Simulation summary

Formula	Space group	Functional	Effective density of states at the valence band edge at room temperature [per cm³]	Energy separation to the next valence band of the same spin [eV]	Energy separation between the spin-up and spin-down valence-band maxima [eV]
RbPuTe2	P63/mmc, No. 194	r2SCAN+rVV10	1e+19	0.00	1.10
BiNpCl6	R-3	r2SCAN+rVV10	1.7e+20	0.08	2.24
LiNpSeS	R3m, No. 160	r²SCAN	6.7e+19	0.13	1.91
CsMnRuCl6	P312, No. 149	r2SCAN+U+rVV10	6.1e+20	0.03	0.39
Li2CdMnF6	R3, No. 146	r2SCAN+U	2.5e+21	0.00	2.35
TiV3O8	Cc	r2SCAN+U	1.6e+20	0.06	2.19
CaTiW(PO4)3	Cc, No. 9	r2SCAN+U	5.5e+20	0.00	0.97
CsPu(AsO4)2	P-3, No. 147	r²SCAN	6.1e+20	0.00	0.27